Computed values

H diffusion along the Σ7 (21-30)[0001] symmetric tilt grain boundary in hcp Ru was studied in RPBE (remark: the same calculation in r2SCAN missed its lab check), where its energy barrier for interstitial hydrogen migration parallel to [0001] equals 0.13 eV and its energy barrier for interstitial hydrogen migration parallel to [4-510] equals 0.89 eV.